* SrNi2Ga2 (Fddd, No. 70): MACE-MPA-0 (machine-learned potential) lowest optical phonon at the zone centre (negative if imaginary) 53.62 cm⁻¹
* Ag2MgSnS4 (Ama2, No. 40): SevenNet-l3i5 (machine-learned potential) lowest optical phonon at the zone centre (negative if imaginary) 23.23 cm⁻¹
* ordered Hf0.5Zr0.5STe, sheet, in-plane uniaxial ε = +0.5%, ⊥ shortest lattice translation: r2SCAN meta-GGA (remark: doubtful: the k-mesh, or the interpolation on it, may be too coarse) lowest optical phonon at the zone centre (negative if imaginary) -107.3 cm⁻¹
* Hf6MoSi (Pm-3, No. 200): PET-OMAD-S (machine-learned potential) lowest optical phonon at the zone centre (negative if imaginary) 51.13 cm⁻¹